Crystal & Space group & System & Theory & Enthalpy of formation [eV per atom] & experiment \\
\hline
MnO3 & Pm-3m & - & r²SCAN & -0.80 & - \\
Ge3N5Ti & P21/m & - & r²SCAN & -0.46 & - \\
Pd6S6Se2V & R3 & - & r²SCAN & -0.51 & - \\
As4Ba3Hg2Mn4 & I4/mmm & - & r²SCAN & -0.86 & - \\
CuGaO & C2/m & - & r²SCAN & -1.16 & - \\
zincblende CrS & - & - & r²SCAN & -0.70 & CrS (phase not stated): formation enthalpy -37.2 kcal/mol (298 K) \\
Fe2Ge2Y & I4/mmm & - & r²SCAN & -0.47 & - \\
Ge2SiSr2 & Cmmm & - & r²SCAN & -0.56 & - \\
Bi2B9SeS8 & P-3m1 & - & r²SCAN+rVV10 & -0.38 & - \\
ZnAl2Si2 & P-3m1 & - & r²SCAN & 0.20 & - \\
YMnScAlO6 & P31m & - & r²SCAN & -3.28 & - \\
IOV & Pmmn & - & r²SCAN+rVV10 & -1.73 & - \\
As3Ba3Rh & P-1 & spin-restricted & r²SCAN & -1.04 & - \\
RuSnSi2As5 & P-1 & - & r²SCAN+rVV10 & -0.09 & - \\
BMnOs2 & R3m & - & r²SCAN & -0.09 & - \\
MnS2Sn & Pmn21 & - & r²SCAN+rVV10 & -0.79 & - \\